[PBEsol] RuNi3Cu2 [#156], (11-20) face, 3.8 Å thick film: mean nearest-neighbour (NN) spacing = 2.364 Å, geometric slab thickness excluding atomic radii = 2.445 Å, minimum atomic pair distance r_min = 2.235 Å
[HSE06] V11Ir [#71]: computed E_gap = 0.00 eV
[PBEsol] BaMgAg [#62], (001) face, 9.0 Å thick film: surface energy per unit area = 0.60 J m-2
[vdW-DF2] PdAg5 [#65], (100) face, 4.0 Å thick film (remark: doubtful): DOS within ~0.2 eV of EF = 0.310 states/eV per atom